{"formula": "initially bare TiN(100), then modified (N replaced by O: 2.8 per nm²)", "case": "recoil ejection of TiO2 from the surface, kick along the outward normal to the group TiO2 as a whole with ligands that it shared with its neighbours, which has 3 Ti-N and 8 O-Ti bonds to the surface and whose Ti lies 0.22 Å below the highest atom, 0.71 nm² cell at 0 K, one trajectory after a recoil of 16.18 eV", "xc": "r2SCAN molecular dynamics", "E_k of TiO2 normal to the surface (t = 90.34 fs) [eV]": 1.68, "E_k of TiO2 normal to the surface (t = 116.22 fs) [eV]": 1.26, "E_k of TiO2 normal to the surface (t = 145.8 fs) [eV]": 1.00, "E_k of TiO2 normal to the surface (t = 181.32 fs) [eV]": 0.80}